SrHfBi2Sb4 (space group P4/mmm, no. 123), at 3 gigapascals by LDA (VWN) (remark: doubtful: the k-mesh, or the interpolation on it, may be too coarse) → DOS at the Fermi level 0.734 states/eV per atom
rocksalt TiN, uniaxial [001] strain of +2%, laterally clamped by r2SCAN+D3(BJ)-ATM → DOS at the Fermi level 0.419 states/eV per atom, average band velocity magnitude at EF 7.215 10⁵ m/s, strain energy per atom 7.283 meV atom⁻¹, uniaxial stress (tension positive) 11.59 GPa
Pt (space group Fm-3m, no. 225), +1.2% biaxial strain parallel to (111) by DFT (PBE) → DOS at the Fermi level 1.822 states/eV per atom, average band velocity magnitude at EF 4.305 10⁵ m/s
HfCo2 (space group Fd-3m, no. 227) by DFT (r2SCAN) → DOS at the Fermi level 0.423 states/eV per atom, spin polarization near the Fermi level 12.29 %, max. atomic spin moment ms 1.287 Bohr magnetons
Sr2ZrVO6 (space group P4/mmm, no. 123) by optB86b-vdW+U → DOS at the Fermi level 0.170 states/eV per atom, spin polarization near the Fermi level 100 %, max. atomic spin moment ms 1.053 Bohr magnetons
Ta2Si (space group I4/mcm, no. 140), +2% biaxial strain parallel to (100) by DFT (PBEsol) → DOS at the Fermi level 0.512 states/eV per atom
Y6SiC2Pb (space group P4/mmm, no. 123) by DFT (LDA) → DOS at the Fermi level 0.421 states/eV per atom
ZnSiPBi (space group R3m, no. 160), at 1.5 gigapascals by DFT (PBE) (remark: doubtful: the k-mesh, or the interpolation on it, may be too coarse) → DOS at the Fermi level 0.640 states/eV per atom, average band velocity magnitude at EF 5.248 10⁵ m/s
γ′-Fe4C, +3% biaxial strain parallel to (001) by DFT (PBE) → DOS at the Fermi level 1.209 states/eV per atom, spin polarization near the Fermi level -51.34 %, max. atomic spin moment ms 3.085 Bohr magnetons, strain energy per atom 18.73 meV atom⁻¹, average of the two in-plane principal stresses (tension taken as positive) 7.920 GPa
CdCu3O4 (space group Pm, no. 6), at 5 gigapascals by r2SCAN+SOC → DOS at the Fermi level 0.525 states/eV per atom
MoP (space group P6_3/mmc, no. 194), (0001) biaxial strain, ε∥ = +3%, ε⊥ = 0 by rev-vdW-DF2 → DOS at the Fermi level 0.469 states/eV per atom, average band velocity magnitude at EF 5.471 10⁵ m/s, strain energy per atom 34.52 meV atom⁻¹, average of the two in-plane principal stresses (tension taken as positive) 11.96 GPa
TlAuNSb (space group R3m), at 3 GPa by DFT (PBE) → DOS at the Fermi level 0.651 states/eV per atom, average band velocity magnitude at EF 6.972 10⁵ m/s
InGaAsSb (space group R3m) by DFT (r2SCAN) → DOS at the Fermi level 0.068 states/eV per atom
Mn3Cu3Sn2 (space group P-6m2, no. 187) by DFT (r2SCAN) → DOS at the Fermi level 0.641 states/eV per atom, spin polarization near the Fermi level -43.84 %, max. atomic spin moment ms 3.665 Bohr magnetons
SnGe (space group F-43m) by DFT (r2SCAN) → DOS at the Fermi level 0.004 states/eV per atom
Fe3NiC (space group Pm-3m, no. 221) by DFT (PBEsol) (remark: doubtful) → DOS at the Fermi level 0.894 states/eV per atom, spin polarization near the Fermi level -77.42 %